Computed values

formula & system & functional & d$_{TS}$(Ru-C), breaking bond [Å] & magnitude of the TS imaginary frequency with the slab atoms held fixed [cm⁻¹] & net adsorbate charge at the transition state from Bader analysis [e] & ΔZPE‡ (forward) [eV] \\
\hline
the reaction Ru(acac)2(CO)2* → Ru(acac)2(CO)* + CO* on Ru(10-11) & acac: acetylacetonate & rev-vdW-DF2 & 2.79 & 83 & -1.77 & 0.02 \\